Simulation summary

compound; symmetry; case; theory; remark; result
(0 1 0) MoTa5 surface; Cmmm, No. 65; 20.8 Å thick layer; N12; -; DOS near EF (about ±0.2 eV) 1.175 states/eV per atom
BeCu2GeSe4; I-42m, No. 121; Sb_Se, 1 in every 16 substituted; HSE06; -; DOS near EF (about ±0.4 eV) 0.061 states/eV per atom
Mo2Ta; I4/mmm, No. 139; V_Ta^0, 27 atoms per supercell; optB88-vdW; -; DOS near EF (about ±0.4 eV) 0.658 states/eV per atom
Ga4BNP4; Cm; (010) surface, 3.6 Å film; r2SCAN+D3(BJ)-ATM; -; E_surf 0.6 J m⁻²
SrAl2As2; P63/mmc; -; B1WC; -; "computed largest energy gap near the Fermi level 0.795 eV; computed HOMO-LUMO gap 0.795 eV"
Se6TeTi2; C2/m, No. 12; 2D sheet, 2 layers thick; LDA; -; ionisation energy 5.6 eV
IrNbNi4; F-43m, No. 216; V_Ni^0, 24 atoms per supercell; rVV10; -; "DOS near EF (about ±0.4 eV) 1.188 states/eV per atom; degree of spin polarisation around EF -6.98 %; maximum atom-resolved spin moment 0.174 Bohr magnetons"
FeNb5; C2/m, No. 12; -; r2SCAN+rVV10; -; "DOS near EF (about ±0.4 eV) 0.950 states/eV per atom; degree of spin polarisation around EF -4.05 %; maximum atom-resolved spin moment 2.071 Bohr magnetons"
MoRu6; C2/m; -; r2SCAN; -; "unit-cell parameter a 8.543 Å; lattice constant b 3.802 Å; c 6.027 Å; volumetric mass density 12.04 g/cm³; ⟨dNN⟩ 2.671 Å; lattice angle β of the conventional cell 98.09 °"
(1 0 0) Ni2Si2Zr surface; P4/nmm, No. 129; 7.6 Å thick layer; OFR2; doubtful: it includes the strain energy of another functional's geometry; E_surf 2.0 J m⁻²
(10-10) CaPt2 surface; P63/mmc, No. 194; 4.6 Å thick layer; SOGGA; -; DOS near EF (about ±0.2 eV) 0.983 states/eV per atom
Sc8Se6Te5S; Pm; -; rev-vdW-DF2; -; formation energy from the elements -1.5 eV atom⁻¹
(0 1 0) O4SiTi surface; P21/c, No. 14; 8.8 Å thick layer; HISS; -; computed band gap 4.8 eV
(0 0 1) AgBaMg surface; Pnma, No. 62; 17.9 Å thick layer; r2SCAN; -; "⟨dNN⟩ 3.015 Å; distance between the top and bottom atomic planes of the slab 17.66 Å; minimum atomic pair distance r_min 2.766 Å"
(1 0 0) B2CNi2Sc surface; I4/mmm, No. 139; 6.7 Å thick layer; HSE06; doubtful: it includes the strain energy of another functional's geometry; E_surf 2.4 J m⁻²
(1 1 0) AgBiIn surface; F-43m, No. 216; 7.2 Å thick layer; PBEsol; -; E_surf 0.5 J m⁻²